Computed values

Task: estimate the r2SCAN+rVV10//rev-vdW-DF2 result for CH₃C(CH)CH₃/Rh(111) (remark: the same calculation in rev-vdW-DF2 missed its lab check; the slab's lower magnetic state isn't used).
Answer: reaction energy of formation from gaseous CH₄ and gaseous H₂ 2.51 eV

Q: What does r2SCAN+rVV10//rev-vdW-DF2 give for COOH/Mo(110) (remark: the same calculation in rev-vdW-DF2 missed its lab check)?
A: The formation energy E_f with respect to gaseous H₂O, CH₄ and H₂ is 0.60 eV.

Q: What does DFT-HSE06 give for H interstitial in low-density amorphous InGaZnO₄ (5.53 g/cm³) (mean over 3 sites with 1 Ga around the site, Fermi level at the conduction band minimum, against ½H2) (remark: a learned potential made the glass; not checked against measurements)?
A: The formation energy in charge state -1 (hydride configurations only for charge -1) is 1.04 eV.

Task: estimate the r2SCAN+rVV10//rev-vdW-DF2 result for RuO(Me-amd)/Ru(0001) (Me-amd: N,N'-dimethylacetamidinate) (remark: the same calculation in rev-vdW-DF2 missed its lab check).
Answer: E_form (ref. Ru(s), CH₄(g), NH₃(g), H₂O(g), H₂(g)) 3.98 eV

Q: What does rev-vdW-DF2 give for Al(EtCp)I adsorbed on Al/Ni-terminated NiAl(110) (remark: this method missed its lab check; some starts fell apart, so it may be short-lived)?
A: The formation energy w.r.t. Al(s) + CH₄(g) + HI(g) + H₂(g) is 4.23 eV.